Simulation summary

| Formula | Space group | System | Theory | Result |
|---|---|---|---|---|
| Co2Fe5Ni | F222 | - | r2SCAN | density of states N(E) averaged over approximately EF ± 0.2 eV 0.714 states/eV per atom; spin polarization near EF -67.23 %; maximum local spin moment 2.855 μ_B |
| ordered Ga0.2Al0.8Sb0.4As0.6 | I-4m2 | - | HSE06 | calculated band gap Eg 1.41 eV |
| C6H2Ga2Cl2O4 | P-1 | +0.8% uniaxial strain along [100] | HSE06+D3 | atomic volume 13.3 Å³/atom |
| MoS4Sn | - | two-dimensional (2D) nanosheet, strained +1.6% along both in-plane axes | PBEsol+DMFT | calculated band gap Eg 0.00 eV |